MS1 predicts that orthorhombic MoNi₃Cu₂Pd₂ (Pmm2) (1 + 1 superlattice) has an electronic density of states near the Fermi level (within about 0.4 eV) of 1.011 states/eV per atom.

DFT-PBEsol predicts that monoclinic Na₂NbCl₂Br₄ (C2/m) has an electronic density of states near the Fermi level (within about 0.4 eV) of 0.774 states/eV per atom.

MS0 gives hexagonal Hf₂OsIn₃ (P6₃/mmc) an electronic density of states near the Fermi level (within about 0.4 eV) of 0.636 states/eV per atom.

TM gives rhombohedral Sc₄IrNi₂Zn (R-3m) an electronic density of states near the Fermi level (within about 0.4 eV) of 0.641 states/eV per atom.

DFT-PBEsol gives monoclinic Co₃Ni (C2/m) an electronic density of states near the Fermi level (within about 0.4 eV) of 1.155 states/eV per atom, a near-E_F spin polarization of -62.22 % and a largest on-site spin moment of 1.612 Bohr magnetons.

DFT-PBEsol predicts that TaMoC2 (P-6m2) (2 + 2 superlattice) has an electronic density of states near the Fermi level (within about 0.4 eV) of 0.477 states/eV per atom.

N12 predicts that tetragonal TaNb₃Ni₄ (I4mm) has an electronic density of states near the Fermi level (within about 0.4 eV) of 0.703 states/eV per atom.

DFT-PBEsol gives Pt3Cu2 (R-3m) an electronic density of states near the Fermi level (within about 0.4 eV) of 0.819 states/eV per atom, an arithmetic mean of the Voigt and Reuss shear moduli of 79.88 GPa, a Hill-averaged Young's modulus of 215.5 GPa, an elastic stiffness constant C11 of 408.4 GPa, an elastic stiffness constant C12 of 176.2 GPa and an elastic stiffness constant C13 of 158.6 GPa.

DFT-PBEsol gives cubic LuNbCo₄ (F-43m) an electronic density of states near the Fermi level (within about 0.4 eV) of 1.263 states/eV per atom.

OFR2 predicts that trigonal VMoWSi₃C₆ (P3m1) (2 + 2 superlattice) has an electronic density of states near the Fermi level (within about 0.4 eV) of 0.426 states/eV per atom.

DFT-HSE06 gives orthorhombic NbW₃ (Immm) an electronic density of states near the Fermi level (within about 0.4 eV) of 0.330 states/eV per atom.

r2SCAN+rVV10 predicts that rhombohedral CsNiS₂ (R-3m) has an electronic density of states near the Fermi level (within about 0.4 eV) of 0.476 states/eV per atom, a near-E_F spin polarization of 95.30 % and a largest on-site spin moment of 0.908 Bohr magnetons.

HISS gives tetragonal Sc₄Hf₂TlIn (P4/mmm) (1 + 1 superlattice) an electronic density of states near the Fermi level (within about 0.4 eV) of 0.743 states/eV per atom.

MS-PBEl predicts that orthorhombic Hf₂Ti₂PdCu (Cmmm) (1 + 1 superlattice) has an electronic density of states near the Fermi level (within about 0.4 eV) of 0.672 states/eV per atom.

OFR2 gives orthorhombic Ti₆SnGeN₂ (Amm2) (1 + 1 superlattice) an electronic density of states near the Fermi level (within about 0.4 eV) of 0.620 states/eV per atom.

DFT-PBEsol predicts that orthorhombic Au₂Ti (Cmcm) has an electronic density of states near the Fermi level (within about 0.4 eV) of 0.883 states/eV per atom, a near-E_F spin polarization of 6.70 % and a largest on-site spin moment of 0.497 Bohr magnetons.

BLYP gives tetragonal CdPbZr₆ (P4/mmm) (1 + 1 superlattice) an electronic density of states near the Fermi level (within about 0.4 eV) of 1.053 states/eV per atom.

SCAN+rVV10 predicts that TiSnSe4 (C2/m) has an electronic density of states near the Fermi level (within about 0.4 eV) of 0.314 states/eV per atom.

SCAN predicts that cubic FeIr₃ (Pm-3m) (remark: not the ground state; doubtful) has an electronic density of states near the Fermi level (within about 0.4 eV) of 1.002 states/eV per atom.

DFT-r2SCAN gives cubic Pt₆AlGa (Fm-3m) (1 + 1 superlattice) an electronic density of states near the Fermi level (within about 0.4 eV) of 0.572 states/eV per atom.

r2SCAN+rVV10 gives cubic Ti₃Sn (Pm-3n) an electronic density of states near the Fermi level (within about 0.4 eV) of 1.420 states/eV per atom.

DFT-PBEsol predicts that rhombohedral FeCoPt₆ (R-3m) (2 + 2 superlattice) has an electronic density of states near the Fermi level (within about 0.4 eV) of 1.224 states/eV per atom, a near-E_F spin polarization of -39.69 %, a largest on-site spin moment of 3.106 Bohr magnetons, a MAE per atom (> 0 for easy axis) of 0.082 meV/atom, an E_MCA/V (easy axis positive) of 0.930 MJ/m³ and an atomic orbital magnetic moment (most magnetic element) of 0.080 Bohr magnetons.

rMS-RPBEl predicts that MnVFeSi (F-43m) (1 + 1 superlattice) (remark: not the ground state) has an electronic density of states near the Fermi level (within about 0.4 eV) of 0.719 states/eV per atom, a near-E_F spin polarization of -25.04 % and a largest on-site spin moment of 2.540 Bohr magnetons.

optPBE-vdW gives tetragonal W₈CoNi (P4/n) (2 + 2 superlattice) an electronic density of states near the Fermi level (within about 0.4 eV) of 0.937 states/eV per atom, a near-E_F spin polarization of -5.97 % and a largest on-site spin moment of 1.188 Bohr magnetons.